Computed values

Sr6RhPt in P-31c, neutral Pt vacancy, 32-atom cell | r2SCAN meta-GGA | mean density of states in a window of roughly ±0.4 eV centred on EF: 0.635 states/eV per atom
NiCoRh8 in P2/m | DFT-LDA | mean density of states in a window of roughly ±0.4 eV centred on EF: 1.409 states/eV per atom | spin polarization ratio near the Fermi energy: -7.39 % | maximum local spin moment: 1.612 Bohr magnetons
SnTi4SiN2 in P-6m2, neutral Si antisite on the Sn site, 32-atom cell | GGA-PBEsol | mean density of states in a window of roughly ±0.4 eV centred on EF: 0.551 states/eV per atom
AlAu5Mg in P4/mmm | AM05 | mean density of states in a window of roughly ±0.4 eV centred on EF: 0.288 states/eV per atom